Calculated properties

compound	symmetry	system	functional	remark	result	observed
Ti3Cr3CN5	P3m1, No. 156	substitutional B on the N site (site 1 of 5), substituted fraction x = 1/20	r²SCAN+rVV10	not the ground state; doubtful	net spin moment of the cell 32.08 μB	-
Sc10Sn3Sb3	P31m, No. 157	substitutional Al on the Sb site, substituted fraction x = 1/9	PET-OMat-S (machine-learned potential)	-	substitution energy 1.21 eV	-
Ti2MoGe6	C222, No. 21	(001) face, 6.7-Å-thick slab	hybrid DFT (HSE06)	doubtful: it includes the strain energy of another functional's geometry	surface energy 1.73 J/m2	-
Mo3Ni	Pm-3n, No. 223	neutral Mo vacancy, supercell size: 32 atoms	r²SCAN+SOC	-	density of states within about 0.4 eV of the Fermi level 1.035 states/eV per atom	-
Pt3Ag2	P1, No. 1	neutral Pt vacancy (site 2 of 6), supercell size: 30 atoms	DFT-PBEsol	-	density of states within about 0.4 eV of the Fermi level 0.865 states/eV per atom	-
RuSnSe	-	thin film exposing the (010) face, approximately 9 Å thick, indexed in the ordered unit cell, with S on the outermost Se sites	MS1	-	density of states within about 0.2 eV of the Fermi level 0.562 states/eV per atom	-
Sc2GaSn3	-	thin film exposing the (001) face, approximately 8 Å thick, indexed in the ordered unit cell, with Al on the outermost Sn sites	MVS	doubtful	density of states within about 0.2 eV of the Fermi level 0.889 states/eV per atom	-
MgCd4Zn3S8	Cm, No. 8	neutral S vacancy (site 5 of 8), 32 atoms per supercell, pure elements as reference	DFT-PBEsol	-	formation energy 3.07 eV	-
Ag3Sn	P63/mmc	(0001) surface, 9.5 Å film	DFT (r2SCAN)	-	work function 4.35 eV	-
InGaAl2O6	R-3	neutral In vacancy, 40-atom cell	AM05	-	net spin moment of the cell 3 μB; largest spin moment on one atom 0.299 μB	-
SrPd3Si	P4/nmm	neutral Pd vacancy (9-fold site), 40-atom cell, from the pure elements	DFT (r2SCAN)	-	formation energy 1.32 eV	-
Pb5SSe2Te2	I4mm, No. 107	(010) face, 9.3-Å-thick slab	DFT-PBEsol	-	surface energy 0.25 J/m2	-
CsIF	I4/mmm, No. 139	-	PBEsol+D3	-	lowest optical phonon at the zone centre (negative if imaginary) 29.54 cm⁻¹	-
Mg2Al2S2Se3	-	neutral Al antisite on the Mg site in a sheet, 36 atoms per supercell, pure elements as reference	GAM	doubtful: it includes the strain energy of another functional's geometry	formation energy 2.61 eV	-
ZrTiSi	P4/nmm, No. 129	-	DFT-PBEsol	-	formation energy -0.84 eV/atom	-
Be2H4BNO3F2	R3, No. 146	substitutional Ge on the B site, substituted fraction x = 1/4	r²SCAN-L	doubtful: it includes the strain energy of another functional's geometry	substitution energy 4.35 eV	-
eitelite Na2MgC2O6	-	neutral Mg vacancy, supercell size: 44 atoms	TPSS	-	net spin moment of the cell 2 μB; largest spin moment on one atom 0.122 μB	-
Mg3Ir2PtIn3	P-62m, No. 189	(10-10) face, 13.2-Å-thick slab	DFT-PBEsol	-	work function 4.12 eV	-
CaNi3Si2	P6/mmm, No. 191	neutral Si vacancy, 36 atoms per supercell, pure elements as reference	hybrid DFT (HSE06)	doubtful: it includes the strain energy of another functional's geometry	formation energy 2.03 eV	-
SrZn11	I4_1/amd, No. 141	substitutional Ga on the Zn site (site 3 of 3), substituted fraction x = 1/22	DFT (r2SCAN)	-	substitution energy 0.15 eV	-
rock-salt InAs	-	substitutional Co on the In site, substituted fraction x = 1/27	DFT (r2SCAN)	-	lattice constant a 5.669 Å; mean distance from the doped site to its 6 nearest neighbours 2.416 Å; change in volume per atom -0.840 %	-
Ca6GaAl	I4/mmm, No. 139	(100) face, 13.1-Å-thick slab	vdW-DF-cx	doubtful: it includes the strain energy of another functional's geometry	surface energy 0.79 J/m2	-
Mn2Rh3Ge	-	thin film exposing the (010) face, approximately 13 Å thick, indexed in the ordered unit cell, with Re on the outermost Mn sites	HSEsol	-	density of states within about 0.2 eV of the Fermi level 0.256 states/eV per atom; spin polarisation near the Fermi level 19.03 %; largest spin moment on one atom 4.207 μB	-
KNa2Sb	Fm-3m, No. 225	-	HISS	-	computed band gap 1.83 eV	band gap = 1.0 eV (cubic, p-type photocathode)
In5Al2Sb7	Imm2, No. 44	neutral Sb vacancy (site 2 of 4), supercell size: 28 atoms	DFT (r2SCAN)	-	mean outward shift of the defect site's first shell of neighbours -0.343 Å; largest shift of a host atom 0.675 Å	-
CaMgAu2	-	thin film exposing the (10-10) face, approximately 9 Å thick, indexed in the ordered unit cell, with Cu on the outermost Au sites	HSEsol	-	computed band gap 0.00 eV	-
NbCo3Al2	P4/mmm, No. 123	(110) face, 7.8-Å-thick slab	DFT (r2SCAN)	-	density of states within about 0.2 eV of the Fermi level 0.882 states/eV per atom	-
Ba2SrAg	Pnma	(010) surface, 5.5 Å film	hybrid DFT (HSE06)	-	work function 2.25 eV	-
Mg2Ir3Zn3	Amm2, No. 38	neutral Ir vacancy (site 1 of 2), 24 atoms per supercell, pure elements as reference	PET-OMat-S (machine-learned potential)	-	formation energy 0.89 eV	-
Hf3SiN	Cmcm, No. 63	-	PET-MAD-S 1.6 (machine-learned potential)	-	volume 15.8 Å³/atom	-
ThPtIn	P-62m, No. 189	neutral Th vacancy, supercell size: 27 atoms	DFT-PBEsol	-	density of states within about 0.4 eV of the Fermi level 0.588 states/eV per atom	-
SnGeSSe	P2_1/m, No. 11	atomically thin sheet, 1 ML	DFT (LDA)	-	formation energy -0.31 eV/atom	-